First-principles data

Formula, Space group, Case, Functional, Remark, Result, measured
ordered PbS₀.₂Te₀.₈, "I4/mmm, tetragonal", -, PET-OMAD-S (machine-learned potential), -, lowest optical phonon at the zone centre (negative if imaginary) -85.48 cm⁻¹, -
calcite-type MgCO₃, -, [112̄0] axis strained uniaxially by +2.4%, DFT (PBE), -, static dielectric constant 7, unstrained MgCO3 (R-3c): static permittivity = 8.1 (298 K)
ordered SrZr₀.₅Ti₀.₅O₃, "I4/m, tetragonal", (001)-plane biaxial strain: +1.5%, DFT (PBE), -, calculated band gap 2.5 eV, -
InScO₃, "P6₃/mmc, hexagonal", -, DFT (PBEsol), -, lowest optical phonon at the zone centre (negative if imaginary) 69.31 cm⁻¹; mean electronic relative permittivity 4.680; long-wavelength refractive index (mean over directions) 2.163; birefringence (extraordinary less ordinary index) -0.014, -
α-PbO2-type TiO₂, -, (010)-plane biaxial strain: -0.5%, DFT (PBEsol), -, longest distance from Ti to its first shell of neighbours 2.086 Å; strain normal to the (010) plane 0.527 %, -
rhombohedral KNbO3, R3m, -, DFT (PBEsol), -, elastic constant C33 239.7 GPa; elastic constant C44 37.04 GPa; Poisson's ratio (Hill average) 0.337; longitudinal speed of sound in a polycrystal 6.532 km/s; transverse speed of sound in a polycrystal 3.238 km/s; elastic Debye temperature 462.1 K, -
Mo₂RuCo, "P4/mmm, tetragonal", lattice fixed to that of Ta₂RuCo, DFT (PBEsol), -, mean distance to the nearest neighbour 2.649 Å; mean distance from the Mo site to its 14 nearest neighbours 2.855 Å, -
fcc Fe, -, -, DFT (PBE), doubtful: the cell is unstable against strain in DFT, elastic constant C11 51.80 GPa; elastic constant C12 234.4 GPa; elastic constant C44 2.68 GPa, "C11 = 154 GPa (fcc, 1428 K), C12 = 122 GPa (fcc, 1428 K), C44 = 77 GPa (γ (fcc), single crystal, 1428 K, adiabatic, approximate)"
cubic YSn₃, -, -, SevenNet-l3i5 (machine-learned potential), -, volume 26 Å³ per atom, -
Ge₂SbGaTe₅, "P3m1, trigonal", (0001)-plane biaxial strain: -1%, PBE+rVV10L, -, "density of states within about 0.2 eV of the Fermi level 0.311 states/eV per atom; energy relative to the unstrained cell 1.298 meV/atom; mean in-plane stress, positive in tension -0.713 GPa", -
In₅YN₆, "P31m, trigonal", -, PET-MAD-S 1.6 (machine-learned potential), without LO-TO splitting, highest zone-center phonon 567 cm⁻¹, -
ilmenite CdTiO₃, -, -, DFT (LDA), -, electron effective mass 1.98 electron masses, -